rhombohedral Al<sub>6</sub>N<sub>5</sub>Sb (R3, #146)
functional: vdW-DF2
single-crystal elastic constant C13: 59.38 GPa
single-crystal elastic constant C33: 236.2 GPa
single-crystal elastic constant C44: 67.12 GPa
Poisson's ratio (Hill): 0.244
longitudinal wave speed c<sub>L</sub> in a polycrystal: 7.827 km/s
isotropic aggregate V<sub>S</sub>: 4.554 km/s